Computed values

Q: What does v2-sregTM give for Ge3S4Te2 in P3m1?
A: The DOS within ~0.2 eV of E_F is 0.482 states/eV per atom.